Simulation summary

Ti4CP2N in P-3m1, #164, As_P, substituted fraction x = 1/8 by DFT (PBEsol) -> density of states within about 0.4 eV of the Fermi level 0.448 states/eV per atom
TaVGe in Pnma, (010) surface, 3.4 Å film by HSE06 hybrid DFT -> density of states within about 0.2 eV of the Fermi level 0.449 states/eV per atom
Sr3HfAl2O9 in P-3m1, #164 by HSE06 hybrid DFT -> density of states within about 0.4 eV of the Fermi level 0.400 states/eV per atom, shear modulus (Hill average) 86.25 GPa, Young's modulus (Hill average) 220.0 GPa, elastic constant C11 280.5 GPa, elastic constant C12 107.8 GPa, elastic constant C13 103.1 GPa
CuAl8, (100) thin film, ~8 Å slab cut parallel to {110} of the cubic parent structure, with Ti occupying the outermost Al sites by HSE06 hybrid DFT -> calculated band gap 0.0 eV